- WGeSi (I4mm, #107), biaxially strained by +0.75% in the (001) plane: DFT-PBE density of states within about 0.2 eV of the Fermi level 0.168 states/eV per atom, mean Fermi velocity 4.678 10⁵ m/s, energy relative to the unstrained cell 2.235 meV/atom, mean in-plane stress, positive in tension 3.199 GPa
- Pt3NiGeSi3 (Pm), +0.8% biaxial strain in the (001) plane: DFT-PBE density of states within about 0.2 eV of the Fermi level 0.287 states/eV per atom, energy relative to the unstrained cell 1.279 meV/atom, mean in-plane stress, positive in tension 1.808 GPa
- ordered Ga0.5Al0.5 (Cm, #8), applied [001]–[010] shear of +2.25%: rev-vdW-DF2 density of states within about 0.2 eV of the Fermi level 0.390 states/eV per atom
- zinc-blende FeN, [110] axis strained uniaxially by -0.8%: DFT-PBE density of states within about 0.2 eV of the Fermi level 0.652 states/eV per atom, mean Fermi velocity 3.661 10⁵ m/s, energy relative to the unstrained cell 0.496 meV/atom, uniaxial stress, positive in tension -1.858 GPa
- B2 LaHg: vdW-DF-cx density of states within about 0.2 eV of the Fermi level 1.322 states/eV per atom, mean Fermi velocity 3.720 10⁵ m/s
- TiSi (Cmmm, #65), biaxially strained by -1.6% in the (010) plane: DFT-PBEsol density of states within about 0.2 eV of the Fermi level 0.571 states/eV per atom, energy relative to the unstrained cell 5.208 meV/atom, mean in-plane stress, positive in tension -3.566 GPa
- B2NSb (R3m, #160): DFT-PBE density of states within about 0.2 eV of the Fermi level 0.206 states/eV per atom, mean Fermi velocity 4.651 10⁵ m/s
- ordered Zr0.5Ti0.5Si (Pmmm, #47): DFT-PBEsol density of states within about 0.2 eV of the Fermi level 0.525 states/eV per atom, mean Fermi velocity 4.407 10⁵ m/s
- VCl3, atomically thin sheet, under an in-plane biaxial strain of -1.2%: DFT (LDA) density of states within about 0.2 eV of the Fermi level 1.046 states/eV per atom, spin polarisation near the Fermi level 100 %, largest spin moment on one atom 1.706 μB
- SrBaPb2S6 (I-42m, #121), at 1 GPa: DFT-PBEsol (remark: doubtful) density of states within about 0.2 eV of the Fermi level 0.073 states/eV per atom
- IrCo3 (R-3m, #166): DFT-PBEsol (remark: doubtful) density of states within about 0.2 eV of the Fermi level 1.383 states/eV per atom
- SrHfCu2Sb4 (P4mm, #99): PW91 density of states within about 0.2 eV of the Fermi level 0.379 states/eV per atom
- ZrCo3B2 (P6/mmm, #191), [11-20] axis strained uniaxially by +2%: DFT-PBEsol density of states within about 0.2 eV of the Fermi level 0.539 states/eV per atom, uniaxial stress, positive in tension 5.990 GPa
- W4Cr (R-3m, #166), biaxially strained by -2% in the (11-20) plane: DFT-PBE density of states within about 0.2 eV of the Fermi level 0.541 states/eV per atom, energy relative to the unstrained cell 20.98 meV/atom, mean in-plane stress, positive in tension -11.15 GPa
- RbScRu2O6 (P4/mmm): DFT-PBE density of states within about 0.2 eV of the Fermi level 0.571 states/eV per atom
- rhombohedral Cr2Se3 (R-3, #148), biaxially strained by +1.2% in the (0001) plane: DFT-r2SCAN (remark: doubtful) density of states within about 0.2 eV of the Fermi level 0.069 states/eV per atom, spin polarisation near the Fermi level 90.36 %
- Ti2Ag (I4/mmm), +3% uniaxial strain along [110]: DFT-PBEsol density of states within about 0.2 eV of the Fermi level 0.622 states/eV per atom, mean Fermi velocity 3.576 10⁵ m/s, energy relative to the unstrained cell 3.012 meV/atom, uniaxial stress, positive in tension 2.159 GPa
- Ta3NiSi4 (Pm, #6): vdW-DF-cx density of states within about 0.2 eV of the Fermi level 0.436 states/eV per atom
- HgSiBi2 (P3m1, #156), at 4.5 GPa: DFT-PBEsol density of states within about 0.2 eV of the Fermi level 0.497 states/eV per atom, mean Fermi velocity 5.102 10⁵ m/s
- Ga2Al2N3As (Cm, #8): revPBE density of states within about 0.2 eV of the Fermi level 0.047 states/eV per atom
- ZrVCSi (R3m): DFT-PBEsol density of states within about 0.2 eV of the Fermi level 0.693 states/eV per atom, mean Fermi velocity 2.916 10⁵ m/s, spin polarisation near the Fermi level 0.09 %, largest spin moment on one atom 0.228 μB
- BiRuO3 (R3c): DFT-r2SCAN density of states within about 0.2 eV of the Fermi level 0.603 states/eV per atom
- PtPdSi2 (P21/m): rev-vdW-DF2 density of states within about 0.2 eV of the Fermi level 0.234 states/eV per atom
- NiAs-type MoN (P63/mmc, #194), uniaxially strained by +2% along [1-100], zero transverse strain: DFT-PBEsol density of states within about 0.2 eV of the Fermi level 0.468 states/eV per atom, mean Fermi velocity 6.890 10⁵ m/s
- Hf4WN5 (I4/mmm, #139): LAK (remark: doubtful) density of states within about 0.2 eV of the Fermi level 0.318 states/eV per atom
- AgPd2Sn (Pmm2, #25): DFT-PBEsol (remark: doubtful) density of states within about 0.2 eV of the Fermi level 0.395 states/eV per atom
- CuAlCr2Se6 (R3, #146): DFT-PBEsol density of states within about 0.2 eV of the Fermi level 0.555 states/eV per atom, spin polarisation near the Fermi level 51.94 %, largest spin moment on one atom 2.515 μB
- ordered Hf0.5Ti0.5B2 (P6/mmm, #191): DFT-PBEsol density of states within about 0.2 eV of the Fermi level 0.125 states/eV per atom
- ordered Hf0.5Zr0.5Se2 (R-3m, #166), at 6 GPa: DFT-r2SCAN density of states within about 0.2 eV of the Fermi level 0.274 states/eV per atom
- A15 Mo3Si (Pm-3n, #223), (110) plane strained biaxially by -3%, remaining dimensions unchanged: DFT-PBE (remark: doubtful) density of states within about 0.2 eV of the Fermi level 0.396 states/eV per atom
- rock-salt TiN (Fm-3m), +2.4% biaxial strain in the (111) plane: DFT-PBEsol density of states within about 0.2 eV of the Fermi level 0.423 states/eV per atom, mean Fermi velocity 6.947 10⁵ m/s, energy relative to the unstrained cell 18.28 meV/atom, mean in-plane stress, positive in tension 12.94 GPa
- VReS2Te2 (P-6m2, #187): PBE+D3(BJ) density of states within about 0.2 eV of the Fermi level 0.544 states/eV per atom